In the lab, ZnGeP2 (I-42d) shows a thermal conductivity of 35 W/(m K) (single crystal, in the basal plane). In the lab, ZnGeP2 (chalcopyrite, I-42d) shows a thermal conductivity of 36 W/(m K) (single crystal, along c). When ZnGeP₂ [P-4m2] (temperature: 300) is calculated with Boltzmann equation in PET-MAD, on a structure that the potential relaxed and DFT didn't, the wave-like tunneling fraction of κL at 300 K from the Boltzmann transport equation with a machine learning potential is 0.13 %, the four-phonon scattering fraction for heat-carrying phonons at 300 K (BTE, MLIP) is 12.3 %, the phonon mean-free-path at a normalised accumulated thermal conductivity of 0.5 at 300 K (Peierls–Boltzmann equation, ML interatomic potential) is 472.4 nm, the aa component of the lattice thermal conductivity tensor at 300 K (phonon Boltzmann equation, ML interatomic potential) is 51.61 W/(m K), the MLIP-based phonon thermal conductivity in the b direction at 300 K from Boltzmann transport theory is 51.61 W/(m K) and the lattice thermal conductivity along [001] at 300 K obtained by solving the BTE with MLIP force constants is 46.43 W/(m K).